1. zinc-blende InP [F-43m], vacancy of In next to a vacancy of P, charge -1, spin 1/2, about C3v symmetry, nucleus: P with 4 In at 2.53 to 2.58 Å, 2.53 Å from the atom with the most spin, mean of 3 alike: DD-PBE0 on HSE06 geometries (remark: this charge is never the stable one; the isotropic part lacks core polarization) isotropic ³¹P hyperfine coupling a 27.7 MHz, axial ³¹P hyperfine coupling b (A∥ = a + 2b) 10.3 MHz
2. zinc-blende GaP [F-43m], O on P's site, charge 0, spin 1/2, about C3v symmetry, nucleus: P with 4 Ga at 2.35 to 2.36 Å, 2.36 Å from the atom with the most spin, mean of 3 alike: r²SCAN on HSE06 geometries (remark: the isotropic part lacks core polarization) isotropic ³¹P hyperfine coupling a 85.6 MHz, axial ³¹P hyperfine coupling b (A∥ = a + 2b) 13.2 MHz
3. alpha-quartz silicon(IV) oxide [P3<sub>2</sub>21], fluorine dopant on an oxygen site adjacent to a phosphorus dopant on a silicon site (F<sub>O</sub>–P<sub>Si</sub>), charge +1, spin 1/2, about C1 symmetry, nucleus: P with 3 O at 1.53 to 1.55 Å, part of the defect and with the most spin: PBEsol on HSE06 geometries (remark: this charge is never the stable one; the isotropic part lacks core polarization; in a test radical the isotropic part was over 25% off the all-electron value) isotropic ³¹P hyperfine coupling a 2761 MHz, axial ³¹P hyperfine coupling b (A∥ = a + 2b) 162 MHz